Simulation summary

Formula & Case & Functional & Remark & Result \\
\hline
clean (100)-oriented TiN surface & reaction [C8H17O3P]H* + MoCl5 → [C8H17O3P]MoCl4* + HCl at a full inhibitor layer of octylphosphonic acid (bound by OctPO3H2 → PC8H18O3* + ½ H2; 5.0 per nm²), A = 1.78 nm², P = 10 Pa & transition-state theory on r2SCAN+rVV10 & not checked against measurements; a higher saddle may lie on the way; the adsorbed precursor is ionized, so this holds only at about one per cell; with estimated vibrations & k$_B$ T² d ln k/dT for the reaction from the adsorbed state at 400 °C 0.83 eV; log10 of the prefactor of the reaction from the adsorbed state in s⁻¹ at 400 °C 10.8; log10 of the first-order rate constant for reaction of the adsorbed species, in s⁻¹, at 400 °C 4.6 \\
disordered RuO2 layer on Ru(0001), with 3.8 OH per nm² (a model of ruthenium's native oxide), carrying the product of O-H* + MoF6 → O-MoF5* + HF & reaction MoF5* + H2 → MoHF4* + HF, A = 1.57 nm², P = 10 Pa & transition-state theory on optB88-vdW//r2SCAN+rVV10 & not checked against measurements; its electronic state is in doubt; one patch of a glass that a learned potential made; the precursor's own reaction is doubtful & k$_B$ T² d ln k/dT for the reaction from the adsorbed state at 250 °C 1.30 eV; log10 of the first-order rate constant for reaction of the adsorbed species, in s⁻¹, at 250 °C -1.4; lg of the reactive collision probability at the surface at 250 °C -14.6 \\
clean Ru(0001) & reaction Hf(NMe2)4 → C8H23HfN4* + H* (by C-H scission; Hf(NMe2)4 = tetrakis(dimethylamido)hafnium) at a full inhibitor layer of benzenethiol (bound by PhSH → C6H5S* + ½ H2; 1.9 per nm²), A = 1.57 nm², P = 10 Pa & transition-state theory on rev-vdW-DF2//r2SCAN+rVV10 & not checked against measurements; the inhibitors move aside, over an unknown barrier; with estimated vibrations & k$_B$ T² d ln k/dT for the reaction from the adsorbed state at 250 °C 0.55 eV; log10 of the first-order rate constant for reaction of the adsorbed species, in s⁻¹, at 250 °C 3.3; log10(k$_{rev}$/s⁻¹) at 250 °C 10.3; lg of the reactive collision probability at the surface at 250 °C -9.9 \\
amorphous SiO2 with 4.1 OH per nm² & reaction OH* + Si(OH)(OtBu)3 → C12H27O4Si* + H2O (Si(OH)(OtBu)3 = tris(tert-butoxy)(hydroxy)silane) at a full inhibitor layer of (dimethylamino)trimethylsilane (bound by SiMe3(NMe2) + H* → SiC3H9* + C2H7N; 2.8 per nm²), less one molecule per cell,, 1.45 nm² cell, gas at 10 Pa & transition-state theory on ωB97M-V//r2SCAN+rVV10 & not checked against measurements; one patch of a glass that a learned potential made; the slab has a lower form; with estimated vibrations & k$_B$ T² d ln k/dT for the reaction from the adsorbed state at 250 °C 1.46 eV; log10 of the first-order rate constant for reaction of the adsorbed species, in s⁻¹, at 250 °C -1.6; log10(k$_{rev}$/s⁻¹) at 250 °C 5.6; Arrhenius activation energy for product desorption into the gas phase at 250 °C 0.30 eV; log10 of the desorption rate constant of the gaseous product in s⁻¹ at 250 °C 9.2; lg of the reactive collision probability at the surface at 250 °C -12.4 \\
amorphous Al$_2$O$_3$ surface with an OH density of 7.2 nm⁻² & reaction O-H* + ZnEt2 → O-ZnEt* + C2H6 (ZnEt2 = diethylzinc) at a full inhibitor layer of aniline (bound by aniline + OH* → C6H6N* + H2O; 4.5 per nm²), less one molecule per cell,, A = 1.11 nm², P = 10 Pa & transition-state theory on ωB97M-V//r2SCAN+rVV10 & not checked against measurements; crowded by its periodic images; one patch of a glass that a learned potential made; the slab has a lower form; with estimated vibrations & k$_B$ T² d ln k/dT for the reaction from the adsorbed state at 250 °C 0.83 eV; log10 of the first-order rate constant for reaction of the adsorbed species, in s⁻¹, at 250 °C 2.9 \\
bare noncrystalline HfO$_2$ & reaction Mo(PhEt)2 → Mo(PhEt)* + PhEt (Mo(PhEt)2 = bis(ethylbenzene)molybdenum), A = 1.19 nm², P = 10 Pa & transition-state theory on rev-vdW-DF2//r2SCAN+rVV10 & this method missed its lab check on sticking probabilities; a higher saddle may lie on the way; a lower path may exist; an unconfirmed saddle; an upper limit; crowded by its periodic images; one patch of a glass that a learned potential made & k$_B$ T² d ln k/dT for the reaction from the adsorbed state at 250 °C 1.66 eV; log10 of the first-order rate constant for reaction of the adsorbed species, in s⁻¹, at 250 °C -3.4 \\
clean W(110) & reaction [C2H6N]* + WF6 → F* + [C2H6N]WF5 at a full inhibitor layer of bis(dimethylamino)dimethylsilane (bound by SiMe2(NMe2)2 → SiC4H12N* + C2H6N*; 1.3 per nm²), A = 1.48 nm², P = 10 Pa & transition-state theory on r2SCAN+rVV10 & not checked against measurements; a lower path may exist; an unconfirmed saddle; other bonds change too; with estimated vibrations & k$_B$ T² d ln k/dT for the reaction from the adsorbed state at 400 °C 0.35 eV; log10 of the prefactor of the reaction from the adsorbed state in s⁻¹ at 400 °C 13.3; log10 of the first-order rate constant for reaction of the adsorbed species, in s⁻¹, at 400 °C 10.6; log10(k$_{rev}$/s⁻¹) at 400 °C 9.9; lg of the reactive collision probability at the surface at 400 °C -0.9 \\
clean (110)-oriented NiAl surface & reaction MoF6 → MoF5* + F*, A = 0.92 nm², P = 10 Pa & transition-state theory on optB88-vdW//r2SCAN+rVV10 & r2SCAN+rVV10 missed its lab check on sticking probabilities; a higher saddle may lie on the way; a lower path may exist; other bonds change too; the adsorbed molecule has a nearly broken bond & k$_B$ T² d ln k/dT for the reaction from the adsorbed state at 250 °C 0.03 eV; log10 of the first-order rate constant for reaction of the adsorbed species, in s⁻¹, at 250 °C 12.7 \\